| crystal | symmetry | system | functional | net magnetic moment μ [Bohr magnetons per atom] |
|---|---|---|---|---|
| Na₂LiNi₃O₆ | P-1 | - | PBEsol | 0.25 |
| Pb₄FeRuTa₂O₁₂ | I4/mmm | - | BLYP | 0.30 |
| alpha-iron (001) | - | slab thickness = 9.8 Å | PBEsol | 2.41 |
| NiSnO₂Cl₂ | Pmm2 | isolated sheet, 1 layer thick | LDA | 0.33 |
| Co₄Pt₂Ni (100) | C2/m | slab thickness = 4.2 Å | optB88-vdW | 1.30 |
| MnP | - | (001) film, about 9 Å thick, with Te for the outermost P | PBE | 1.01 |
| EuRh₂As₂ (100) | I4/mmm | slab thickness = 4.0 Å | r2SCAN | 1.36 |
| Ni₂Cl₃Br | C2/m | isolated sheet, 2 layers thick | rev-vdW-DF2 | 0.67 |